Simulation summary

Al3SbTe3 in Cm
functional: derived from HSE06, and from the study of doping limits (r2SCAN+rVV10, against HSE06's band edges)
separation of the n-type and p-type Fermi-level pinning energies: 0.70 eV

Sn3O4 in Pbcn
functional: derived from HSE06, and from the study of doping limits (r2SCAN+rVV10, against HSE06's band edges)
separation of the n-type and p-type Fermi-level pinning energies: 2.46 eV